compound & symmetry & case & functional & density of states within about 0.4 eV of the Fermi level [states/eV per atom] \\
\hline
HfZrWMo3 & R3m & Re substituting for Mo, 1 in 12 & RPBE & 0.539 \\